Simulation summary

Within r2SCAN ΔSCF on r2SCAN+rVV10 geometries, a C atom (bonded to H, O and C, and to O of the surface) of intact adsorbed benzaldehyde on hydroxylated m-ZrO2(-111) at a bridging OH coverage of 4.5 nm⁻² (adsorbate coverage of 0.75 per nm²) (remark: its lab check passed, but had no case like this; a bond of the surface opens) is found to have a BE(C 1s) relative to E_vac of the surface prior to adsorption (single-line experimental calibration) of 292.58 eV.

A C atom (in C10H8Mg; bonded to H, 2 C and Mg; one of 5 alike) of reacted MgCp2 (split into C10H8Mg (on Ta) and 2 × H (on Ta)) on bare (110)-oriented tantalum surface (adsorbate coverage of 0.81 per nm²) was studied in RPBE ΔSCF on r2SCAN+rVV10 geometries (remark: not checked against measurements; other products may be lower), where its core-level C 1s binding-energy shift (relative to C bonded to H, 2 C and Mg in gaseous MgCp2, after adding the adsorbate-free surface's work function) equals -0.84 eV.

Within r2SCAN molecular dynamics, the recoil ejection of SO from the surface of monolayer of MoS2, then modified (S replaced by 2 O: 2.9 per nm²) (entire SO fragment knocked perpendicularly away from the surface, initially held by 2 S–O bonds with its S atom 0.87 Å lower than the highest atom, lateral cell area 1.40 nm², 0 K) (remark: not checked against measurements; may be off, as the trajectory didn't conserve energy well) is found to have an estimated outward kinetic energy of the ejected SO2 after a recoil of 2.449 eV of 0.06 eV.

The lithium-nitrogen pair (Li_Mg–N_O) in MgO (space group Fm-3m, #225) (charge +1, spin 1/2, about C1 symmetry, nucleus: O with 5 Mg at 2.02 to 2.07 Å and 1 Li at 2.30 Å, 2.73 Å from the atom with the most spin) was studied in HSE06 (remark: this charge is never the stable one), where its Np↑ − Np↓ in the atom's PAW sphere equals 0.020 electrons.